First-principles data

With DFT (r2SCAN), we obtain for the In2CuAu3Sn3(11-20) surface in P3m1 (9.2 Å slab) a work function of 4.4 eV.
With GAM, we obtain for a (10-10) surface slab of Ca3Mg3In2Ga (approximately 14 Å thick, indexed in the ordered unit cell, with Ba on the outermost Ca sites) a work function of 2.5 eV.
Calculations on a (11-20) surface slab of NiAuSnSb (slab thickness of about 10 Å, surface indexed in the ordered cell) with SG4 yield a work function of 4.4 eV.
With hybrid DFT (HSE06), we obtain for the VIr2Zn(110) surface in P4/mmm (9.9 Å slab) a work function of 5.0 eV.
With WC, we obtain for a (010) surface slab of CaAuZn2 (slab thickness of about 10 Å, surface indexed in the ordered cell) a work function of 1.9 eV.
Calculations on the (100) surface of Ni7GaAs2 in I4/mmm (7.2 Å film) with DFT (r2SCAN) (remark: doubtful: the cells may differ in a second way, such as a distortion that only some of them made, so their differences needn't come from the stated change) yield a work function of 4.7 eV.
Calculations on the FePt2Zn(110) surface in P4/mmm (7.8 Å slab) with DFT (r2SCAN) yield a work function of 4.9 eV.
Calculations on the Ni5GeAs2(001) surface in Immm (11.2 Å slab) with r2SCAN+rVV10 yield a work function of 5.1 eV.
Calculations on the VNi3(001) surface in Pmmn (8.7 Å slab) with HSE12 yield a work function of 4.9 eV.
Calculations on the Nb4GaSb2(101) surface in I4/mcm (8.9 Å slab) with DFT-PBEsol yield a work function of 4.1 eV.
With HISS, we obtain for the CoNiCu3(11-20) surface in R3m (3.7 Å slab) (remark: doubtful) a work function of 4.2 eV.
With DFT (r2SCAN), we obtain for the NbPd2Al3(101) surface in P4/mmm (14.1 Å slab) a work function of 4.5 eV.
With DFT (r2SCAN), we obtain for the YHfIr2(110) surface in P4/mmm (9.1 Å slab) a work function of 3.9 eV.
Calculations on the La2Pd2Sn(100) surface in P4/mbm (7.8 Å slab) with DFT-PBEsol yield a work function of 2.7 eV.
Calculations on the Nb5Au(100) surface in Cmmm (4.6 Å slab) with DFT-PBEsol yield a work function of 4.4 eV.
With HISS, we obtain for the ordered Ta0.5Nb2.5W(100) surface in I4/mmm (11.4 Å slab) a work function of 4.8 eV.